DFT results

NaLiB2Br8 (space group Amm2)
functional: PET-MAD-S 1.6 (machine-learned potential)
formation enthalpy: -1.1 eV per atom

Re3P2S3 (space group P-62m)
functional: DFT-PBEsol
formation enthalpy: 0.0 eV per atom

NbWSe4 (space group P-6m2)
functional: LAK
remark: doubtful: it includes the strain energy of another functional's geometry
formation enthalpy: -0.7 eV per atom

LaY4N5 (space group R-3m)
functional: DFT (LDA)
formation enthalpy: -1.9 eV per atom

Ga4Se3S (space group Pm)
functional: SevenNet-l3i5+D3(BJ) (machine-learned potential)
formation enthalpy: -0.6 eV per atom

RbAlVO4 (space group Cm)
functional: PBE+U
formation enthalpy: -2.7 eV per atom

Hf3Nb3Al2C4 (space group P3m1)
functional: DFT-PBEsol
formation enthalpy: -0.7 eV per atom

FePtPdNi (space group Pmmm)
functional: optB86b-vdW
formation enthalpy: -0.1 eV per atom

WMoS6 (space group Pmma)
functional: DFT-PBEsol
remark: doubtful: it relaxed to a cell whose proportions differ from the given one's by over 8%
formation enthalpy: -0.1 eV per atom

In5AlP4As2 (space group P3m1)
functional: DFT-PBEsol
formation enthalpy: -0.2 eV per atom

Mo2S3Se (space group P-3m1), 20% unlike-species pairs, P-3m1 ordering
functional: MACE-MPA-0+D3(BJ) (machine-learned potential)
formation enthalpy: -0.9 eV per atom

Si3Sn (space group Cm)
functional: DFT-PBE
remark: doubtful: it includes the strain energy of another functional's geometry
formation enthalpy: 0.4 eV per atom